Calculated properties

PET-OMat-S (machine-learned potential) predicts that ZrAu4 (I4/m) (remark: without LO-TO splitting) has a highest zone-center phonon of 160 cm⁻¹.

rVV10 predicts that AlSiS3 (#162) (remark: without LO-TO splitting) has a highest zone-center phonon of 591 cm⁻¹.

r²SCAN predicts that the strontium nickel arsenide SrNi2As2 (#139) (+3% biaxial strain parallel to (100)) (remark: without LO-TO splitting) has a highest zone-center phonon of 245 cm⁻¹.

PBEsol predicts that delta-AuSn (+1.2% biaxial strain parallel to (0001)) (remark: without LO-TO splitting) has a highest zone-center phonon of 168 cm⁻¹.

SG4 gives ω-Ti (-2.4% [1-100] uniaxial strain) (remark: without LO-TO splitting) a highest zone-center phonon of 226 cm⁻¹.

r²SCAN gives V3Co4Zn intermetallic (#166) (using the Ti3Co4Zn cell parameters) (remark: without LO-TO splitting) a highest zone-center phonon of 255 cm⁻¹.

r²SCAN predicts that InScB2N4 (#121) (remark: without LO-TO splitting) has a highest zone-center phonon of 865 cm⁻¹.

PET-MAD-S 1.6 (machine-learned potential) gives Ag3VS2Te2 (#35) (remark: without LO-TO splitting) a highest zone-center phonon of 418 cm⁻¹.

MACE-MPA-0 (machine-learned potential) predicts that MgLaNO (#123) (remark: without LO-TO splitting) has a highest zone-center phonon of 471 cm⁻¹.

r²SCAN gives the rubidium rhodium sulfide RbRhS2 (#164) (remark: without LO-TO splitting) a highest zone-center phonon of 326 cm⁻¹.

r²SCAN gives Au4AgIn (C2/m) (-0.8% uniaxial strain along [001]) (remark: without LO-TO splitting) a highest zone-center phonon of 152 cm⁻¹.

r²SCAN predicts that YZrCu2Al2 (P-6m2) (on the lattice of YZrCu2Ga2) (remark: without LO-TO splitting) has a highest zone-center phonon of 342 cm⁻¹.

HSE06 predicts that the vanadium tungsten germanide VWGe4 (#12) (remark: without LO-TO splitting) has a highest zone-center phonon of 285 cm⁻¹.

PET-OMAD-S (machine-learned potential) gives the palladium antimonide PdSb2 (#58) (-2.4% [010] uniaxial strain) (remark: without LO-TO splitting) a highest zone-center phonon of 214 cm⁻¹.

HSE06 predicts that the titanium selenide Ti2Se (#194) (remark: without LO-TO splitting) has a highest zone-center phonon of 348 cm⁻¹.

PET-MAD-S 1.6 (machine-learned potential) gives Al3AsSb2 (P-3m1) (remark: without LO-TO splitting) a highest zone-center phonon of 270 cm⁻¹.

MACE-MPA-0 (machine-learned potential) predicts that InBi intermetallic (#87) (remark: without LO-TO splitting) has a highest zone-center phonon of 88 cm⁻¹.

r²SCAN predicts that BiAgSeS (P3m1) (remark: without LO-TO splitting) has a highest zone-center phonon of 287 cm⁻¹.

HSE06 gives V3Ta5 intermetallic (#123) (remark: without LO-TO splitting) a highest zone-center phonon of 229 cm⁻¹.

LDA gives NiAgPb4 intermetallic (#123) (remark: without LO-TO splitting) a highest zone-center phonon of 126 cm⁻¹.

PBEsol predicts that NiSi2P3 (#44) ([100] axis strained by +3%, remaining dimensions unchanged) (remark: without LO-TO splitting) has a highest zone-center phonon of 487 cm⁻¹.

r²SCAN predicts that the aluminum niobium oxide AlNbO4 (#30) ([100] axis strained by +2.4%, remaining dimensions unchanged) (remark: without LO-TO splitting) has a highest zone-center phonon of 861 cm⁻¹.

rVV10 predicts that the copper zinc arsenide CuZnAs (#63) (remark: without LO-TO splitting) has a highest zone-center phonon of 234 cm⁻¹.

HSE06 gives SnSe2O6 (P21/c) (+2.4% biaxial strain in the (100) plane, other dimensions held) (remark: without LO-TO splitting) a highest zone-center phonon of 908 cm⁻¹.